Simulation summary

H segregated at the Σ5 (210)[001] symmetric tilt grain boundary in fcc Al, A = 0.89 nm² per solute
functional: r2SCAN meta-GGA
remark: not checked against measurements
free-surface segregation energy, ΔE_seg^FS, relative to interstitial solute in bulk Al, for the lowest-energy site on either fracture surface (negative = segregation favored): -0.89 eV